Simulation summary

polar orthorhombic Hf0.5Zr0.5O2 (space group 29) with cation-site Ca at 3.12% and compensating O vacancies on 1.56% of the O sublattice, biaxially strained (0%) (111) film, one Zr16Hf15CaO63 special quasi-random supercell, monodomain state, direction 1 the long axis and direction 3 the polar axis, with P measured from fluorite by r2SCAN (remark: not checked against measurements) => elastic stiffness constant C44 86 GPa, elastic stiffness constant C55 80 GPa, elastic stiffness constant C66 116 GPa
AlH2F* on Al-terminated Al3Ti(110) by detailed balance with unit sticking on rev-vdW-DF2 (remark: this method missed its lab check on binding energies) => log10 of the rate constant for desorption in s⁻¹ at 200 °C -1.8, log10 of the rate constant for desorption in s⁻¹ at 300 °C 1.5, log10 of the rate constant for desorption in s⁻¹ at 400 °C 3.7
zinc-blende SiGe [F-43m], vacancy of Ge, an ordered alloy, charge -2, spin 1, about D2d symmetry, nucleus: Ge with 4 Si at 2.40 to 2.42 Å, 6.37 Å from the atom with the most spin, mean of 4 alike by PBEsol on HSE06 geometries (remark: a lower, rearranged state exists; the state is in doubt; the isotropic part lacks core polarization) => ⁷³Ge isotropic HF parameter a -1.79 MHz, ⁷³Ge axial hyperfine parameter b (defined by A∥ = a + 2b) -0.44 MHz
Ir(CH2CHCH2)2 on Al/Ir-terminated IrAl(110) by optB88-vdW//rev-vdW-DF2 (remark: the same calculation in rev-vdW-DF2 missed its lab check; a bond is so stretched that an adsorbate may be little more than its pieces; some starts fell apart, so it may be short-lived) => formation energy relative to Ir(s), CH4(g) and H2(g) 5.36 eV
SiN:H (Si-rich, amorphous, H content 13 at.%, model Si52N56H16), reaction Si-N + HF → Si-F + H-N of one molecule with one Si-N bond, one scissile bond of 1.75 Å, chosen for a low-energy TS, Si under attack linked to 3 N and 1 Si, leaving-group N linked to 3 Si at 113° and 116° to the scissile bond by PBE0-D3(BJ) on r2SCAN+rVV10 geometries (remark: the same calculation in r2SCAN+rVV10 missed its lab check on reaction energies; the glass is a bond-switching model; the attacked bond doesn't fully break) => energy change on reaction, starting from the free gas and the gas-free glass (negative when favoured) -0.75 eV
InGaZnO4 [P2/m], Mn on Ga's site, Ga and Zn ordered in rows, charge +2, spin 1, about Cs symmetry, nucleus: In with 6 O at 2.13 to 2.28 Å, 3.61 Å from the atom with the most spin, mean of 2 alike by HSE06 (remark: the sign means little, as η is near 1) => e²Qq/h of ¹¹⁵In 163 MHz, quadrupole asymmetry parameter 0.99
isolated slab with 8 metal-atom layers built from bulk P21/c HfO2 in the (-101) orientation, after replacement of 3 O with 3 NH per 35 Å² on each of the two surfaces by HSE06 on r2SCAN+rVV10 geometries (remark: not checked against measurements; sensitive to the arrangement of H; the k-mesh can miss a band edge) => EA (bulk band edge, mean of both faces) 0.41 eV
gaseous TiCpBr, name: bromo(cyclopentadienyl)titanium by CCSD(T)//ωB97X-D3(BJ) (remark: not checked against measurements) => vertical ionisation energy (VIE) 6.90 eV, IP_ad 6.81 eV, vertical EA 0.55 eV
bare, unpassivated (110) RuAl, surface Ru atom (bonded to 6 Al and 4 Ru, and to 2 C of the adsorbate; 0.2 Å above the adsorbate-free surface's top heavy atom) beside intact adsorbed tricarbonyl(2,3-dimethylbutadiene)ruthenium, θ = 1.00 nm⁻² by r2SCAN+rVV10 (remark: at best metastable, as a reacted form is lower) => min. Ru-Al bond distance 2.58 Å, longest Ru-Al bond distance 2.74 Å, shortest Ru–Ru bond length 2.92 Å, longest Ru–Ru bond length 3.13 Å, distance from Ru to the nearest C atom of the adsorbate 2.03 Å, max. Ru-C bond length (substrate-adsorbate) 2.21 Å
C2H6 on an initially clean (110) surface of InP, molecular adsorbate, areal density 0.68 nm⁻² by r2SCAN+rVV10 => Bader net charge on the adsorbed molecule or its fragments -0.01 e, vacuum level shift upon adsorption -0.17 eV
TS3 for Si–N cleavage in Si(NH2)2F-NHSiH3 (Si3N4 cluster model) by HF in water, 1 further explicit water, etchant at 1 mol/L, associative path; at this point: Si-N breaks by B3LYP-D4/C-PCM => Si-N bond distance (bond to the leaving group) 3.119 Å, magnitude of the unstable-mode frequency 66 cm⁻¹
Si in place of one Al atom 4.2 Å below the Al/Ni-terminated NiAl(110) surface by rev-vdW-DF2 (remark: this method missed its lab check on pure metals) => energy to replace one aluminum atom with silicon using the elemental solids as reservoirs 0.40 eV
rock-salt VC [Fm-3m] by optB88-vdW//rev-vdW-DF2 (remark: not checked against measurements) => E_form -0.5 eV per atom; vs expt.: formation enthalpy -100.9 kJ/mol, or -0.5229 eV/atom (NaCl type)
oxygen vacancy near the GeO2/Ge(001) interface, 0.6 Å into the amorphous GeO2 from interface 1, total charge 0, reaction: Ge-Ge + H2 → Ge-H + H-Ge by HISS (remark: one path at one site in one model; the bonds that change differ from those named; may include a change elsewhere in the stack; not checked against measurements) => energy change from the isolated neutral site and gaseous H2 to the initial state 0.24 eV, relative energy of the transition state (zero: separated neutral site and H2 gas molecule) 1.54 eV, formation energy of the final state from the neutral site and gas-phase H2 -0.69 eV
aqueous-phase reaction between Si(CH3)(OSiH3)3 and H2O forming CH4 and Si(OH)(OSiH3)3, in pure water, 1 M undissociated molecules, continuum solvation only by ωB97M-V/SMD//B3LYP-D4 (remark: checked against only a few measurements) => ΔG of reaction (25 °C) -94.9 kJ/mol, electronic reaction energy -84.5 kJ/mol
surface dissociation step Al(CH3)3Cl* + * → Al(CH3)3* + Cl* on Al/Co-terminated CoAl(110) by harmonic transition-state theory on r2SCAN+rVV10//rev-vdW-DF2 (remark: the same calculation in rev-vdW-DF2 missed its lab check on barriers; the barrier may be too low, as DFT didn't follow the whole path; the slab's lower magnetic state isn't used) => log10 of the rate constant of the forward reaction in s⁻¹ at 200 °C 11.8, log10 of the rate constant of the forward reaction in s⁻¹ at 300 °C 12.0, log10 of the rate constant of the forward reaction in s⁻¹ at 400 °C 12.2, lg(k_rev/s⁻¹) at 300 °C, site-normalised, unit coverages 5.4